DFT results

Within DFT-PBE, Co3NiSi8 [Pm-3m, no. 221] is found to have an average volume per atom of 12.9 Å^3/atom. Within DFT-PBEsol, the (0001) face of quartz (silica) [P3_221, no. 154] (12.7 Å slab) is found to have an E_vac − E_CBM of 4.60 eV. Experiment gives SiO2 (amorphous) an electron affinity of 0.9 eV (300 K, approximate).